Simulation summary

DFT-PBEsol run on ScAlO3 [R3c], (11-20) surface, 5.1 Å film finished: EA = 2.89 eV
vdW-DF-C09 run on HfZrSe3Te [P3m1], neutral Hf vacancy (V_Hf), 24-atom cell, from the pure elements (remark: doubtful: it includes the strain energy of another functional's geometry) finished: E_form = 5.00 eV
DFT-PBEsol run on Ir2Pd3 [Immm] finished: electronic DOS in a window of about ±0.2 eV centered on the Fermi energy = 1.357 states/eV per atom
DFT-PBEsol run on Rb2KB2Ta3O12 [Amm2] finished: average distance from Rb to its 17 nearest neighbors = 3.095 angstrom
WC run on In2BiGaO6 [R3] finished: electron effective mass = 0.54 m₀
MACE-MPA-0 (machine-learned potential) run on Na2BiSbO4 [C2] finished: Hill-averaged shear modulus G_H = 22.38 GPa, E_VRH = 55.96 GPa, maximum zone-centre phonon frequency ω_max of the modelled cell = 548.0 cm⁻¹, enthalpy of mixing ΔH_mix from the C2/c end members NaBiO2 and NaSbO2 = -0.493 meV/atom, ν_VRH = 0.250, polycrystalline P-wave velocity = 3.438 km s⁻¹
DFT-r2SCAN run on Li2HCl [R-3m] finished: volume per atom = 13.2 Å^3/atom
MACE-MPA-0+D3(BJ) (machine-learned potential) run on InGaSeTe [P1], Sb substitutional on Te (Sb_Te) (site 1 of 2), 1 in 8 finished: substitution energy E_sub = 0.88 eV